First-principles data

TASK run on hexagonal V₂MoS₄Se₂ (space group P-6m2, #187), on the lattice of W2MoS4Se2 finished: net magnetization = 0.22 μ_B/atom